First-principles data

[DD-r2SCAN] monoclinic zirconium dioxide, defect pair of the Zr vacancy and a Cl substitutional on O, most stable geometry for each charge state (remark: not checked against measurements): relaxation volume (charge state -1, electron reservoir at the VBM) = 1.0 Å^3, ΔV_rel (q = -1, EF = EC) = 0.7 Å^3, sensitivity of the defect formation energy to biaxial tensile strain in the (001) plane, charge state -1, electron chemical potential at the VBM = -98 meV/%, first derivative of the defect formation energy with respect to tensile strain, [100] uniaxial stress, q = -1, Fermi level pinned at the top of the valence band = -8 meV/%
[r2SCAN+rVV10] freestanding anatase-phase (I41/amd) TiO2 nanosheet with (112) faces and 6 cation layers, εxx = εyy = -2%, clean slab (remark: not checked against measurements; the k-mesh can miss a band edge): depth of the bulk conduction band minimum below the mean vacuum level of the two faces = 5.63 eV
[r2SCAN+rVV10] a-InGaZnO4 (6.9 OH/nm²), reaction HfCl4 → HfCl3* + Cl* at a full inhibitor layer of butanethiol (bound by BuSH + OH* → C4H9S* + H2O; 5.2 per nm²), 1.16 nm² periodic slab model (remark: not checked against measurements; a surface atom is drawn up, over an unknown barrier; one patch of a glass that a learned potential made; the slab has a lower form; the top may be a constrained point on the way into the layer): transition-state level, with the zero of energy at the separated reactants = 0.57 eV, ΔE‡ shift of the TS level by the inhibitor (inhibited − uninhibited, best site on each) = 2.42 eV
[r2SCAN+rVV10] NiAl (110) surface, bare before adsorption, with 8.7 × 10¹⁴ N atoms/cm² adsorbed, in-plane supercell area: 0.92 nm2 (remark: a rebuilt layer, which a real surface needn't reach; from a provisional projection; r2SCAN+rVV10's magnetism here may be an artefact; this coverage is unstable against its neighbours, or a lower structure was missed): avg. ICOHP (Al–Ni back bonds, intact), before modification, surface Al binding 2 added N = -1.40 eV, final-state average ICOHP of the unbroken back bonds to Ni of surface Al atoms having 2 added N neighbours = -1.13 eV
[DFT (r2SCAN)] Ge DB with Ge_2O backbonding near the GeO2/Ge(001) interface, 0.9 Å into the Ge from interface 1, total charge +1, reaction: Ge-H + H on an anion → bare Ge + H2 (remark: one path at one site in one model; the reactants have a lower arrangement; not checked against measurements): EIS − [E(DB⁰) + E(H2, gas) + E(h⁺ at Ge VBM)] = -0.26 eV
[B2GP-PLYP-D3(BJ)//ωB97X-D3(BJ)] gaseous Ru(PhEt)⁺, doublet, cation of: (ethylbenzene)ruthenium: electronic energy difference E(quartet) − E(doublet) = 0.55 eV
[DD-PBE0 on HSE06 geometries] HZO (HfZrO4) (Pc, monoclinic), O self-interstitial, polar orthorhombic phase, Hf and Zr in alternate (001) planes, charge +1, spin 1/2, about C1 symmetry, nucleus: O with 2 Zr at 2.04 to 2.21 Å and 1 Hf at 2.14 Å, 2.45 Å from the atom with the most spin (remark: this charge is never the stable one): a_iso(¹⁷O) = -4.18 MHz, axial component of the ¹⁷O hyperfine tensor, (A∥ − A_iso)/2 = -7.06 MHz, ¹⁷O quadrupolar coupling constant CQ = 1.32 MHz, integrated spin magnetization in the atom's Voronoi volume = 0.040 electrons
[r2SCAN+rVV10] bare W(110), surface W atom (bonded to 10 W, and to O of the adsorbate; level with the adsorbate-free surface's top heavy atom; one of 3 alike) beside intact adsorbed HCOOH, coverage 0.88 per nm²: min. W-W bond distance = 2.68 Å, max. W-W bond distance = 3.34 Å, W(surface)-O(adsorbate) bond distance = 2.11 Å
[harmonic transition-state theory on optB88-vdW//rev-vdW-DF2] dissociation of adsorbed Al(CH3)I2 into adsorbed Al(CH3)I and I on Cu(111) (remark: the same calculation in rev-vdW-DF2 missed its lab check on barriers): log10 kf(200 °C) in s⁻¹ = 12.0, log10 kf(300 °C) in s⁻¹ = 12.1, log10 kf(400 °C) in s⁻¹ = 12.2, log10 γ at 300 °C, γ = reaction probability per gas-surface collision = 0.0
[r2SCAN-D4//ωB97X-D3(BJ)] dissociative electron attachment to gas-phase MgS yielding S⁻ and Mg (remark: not checked against measurements): reaction threshold energy from thermochemistry at 0 K = 0.20 eV
[HSE06 at r2SCAN's lattice] 4H-silicon carbide, defect pair of a Si-on-C antisite and a F substitutional on C, 4H polytype, charge +3, C1 symmetry, atom: the defect's F, with 2 Si as neighbours (remark: the structure may be metastable in r2SCAN): highest local vibrational mode (LVM) frequency with only this atom allowed to move = 361 cm-1
[rev-vdW-DF2] Sb_Ru in the first atomic plane of stepped Ru(10-15) (remark: this method missed its lab check on pure metals): formation energy of substitutional Sb at the Ru site relative to SbH3(g) − 3/2 H2(g) and Ru(s) = -4.08 eV, energy change on moving the impurity to this site from an equivalent site 3.9 Å below the surface = -3.52 eV
[hybrid DFT (HSE06)] As substituting for Si at the Σ19 (331)[1-10] symmetric tilt grain boundary in diamond-cubic Si, charge +1e, solute coverage 1/0.97 nm⁻² (remark: not checked against measurements; no finite-size charge correction): min E_seg vs. substitutional solute in bulk Si (E_seg < 0: segregation favored) = -0.15 eV
[DFT (r2SCAN)] H interstitial in amorphous In-Zn-O (In:Zn = 1:2), charge -1 (hydroxyl), O–Zn bond lengths 2.12 and 2.14 Å, O–In 2.19 Å, H to next O 1.67 Å (remark: a learned potential made the glass; this method's wavenumbers just missed their lab check): harmonic vibrational frequency of the O-H stretch = 2997 cm-1, O–H distance = 1.001 Å, net atomic charge of H from Bader analysis = 0.61 e
[HSE06 on r2SCAN+rVV10 geometries] the 180° domain wall on (100) in tetragonal BaTiO3, at -2% biaxial strain across the polar axis (remark: not checked against measurements): domain wall energy per unit area = 22.9 mJ/m²
[BEEF-vdW + harmonic transition-state theory on rescaled rev-vdW-DF2 geometries and vibrations] near-surface diffusion of atomic N into the Ir(111) slab, N overlayer of areal density 10.3 nm⁻² (6 atoms per cell), most weakly held atom penetrating from its optimal site no more than 2.15 Å beneath the surface to its optimal site 2.15 to 4.3 Å beneath it, remainder left adsorbed (remark: not checked against measurements): log₁₀[k(200 °C)/s⁻¹] = -7.9, log₁₀[k(300 °C)/s⁻¹] = -4.2, log₁₀[k(400 °C)/s⁻¹] = -1.6